Simulation summary

PbCl2-type calcium fluoride, V_{F}^{×} center (3-fold site), Ca-rich case, periodic cell with 24 atoms by DFT (PBEsol) => E_form 0.67 eV
Zn2STe in P3m1, neutral Zn vacancy (next to 3 S and 1 Te), 36-atom cell, from the pure elements by DFT (PBEsol) (remark: doubtful) => E_form 1.67 eV
TiWAl4 in No. 38, W_{Ti}^{×} center, vs. pure elements, 36 atoms/cell by DFT (r2SCAN) (remark: doubtful: it includes the strain energy of another functional's geometry) => E_form 1.66 eV
WSTe in No. 187, V_{Te}^{×} center, vs. pure elements, 24 atoms/cell by DFT (LDA) (remark: doubtful: it includes the strain energy of another functional's geometry) => E_form 1.97 eV
W2B (ditungsten boride) in No. 140, V_{B}^{×} center, W-rich case, periodic cell with 24 atoms by DFT (PBEsol) => E_form 1.11 eV
WSeTe in No. 186, V_{W}^{×} center, vs. pure elements, 24 atoms/cell by PET-MAD-S 1.6+D3(BJ) (machine-learned potential) => E_form 2.48 eV
ordered In0.5Ga0.5N in No. 115, V_{In}^{×} center, vs. pure elements, 32 atoms/cell by PBE+D3(BJ) (remark: doubtful: it includes the strain energy of another functional's geometry) => E_form 5.61 eV
Ti3WC2 in No. 46, V_{Ti}^{×} center (site 2 of 2), vs. pure elements, 24 atoms/cell by PET-OMat-S (machine-learned potential) => E_form 4.20 eV
Ta3Sb in Pm-3n, neutral O interstitial, 32-atom cell, Sb-rich by SevenNet-l3i5 (machine-learned potential) => E_form -1.78 eV
ordered Sn0.25Si0.25Ge0.5 in No. 160, V_{Sn}^{×} center (site 1 of 2), vs. pure elements, 32 atoms/cell by DFT (LDA) => E_form 1.80 eV
Al3AsSb2 in P3m1, neutral Al-on-Sb antisite (site 1 of 4), 48-atom cell, from the pure elements by DFT (PBE) (remark: doubtful) => E_form 1.94 eV
GeBiSb3Se7 in No. 156, V_{Se}^{×} center (site 5 of 7), vs. pure elements, 36 atoms/cell by optB88-vdW (remark: doubtful: it includes the strain energy of another functional's geometry) => E_form 1.77 eV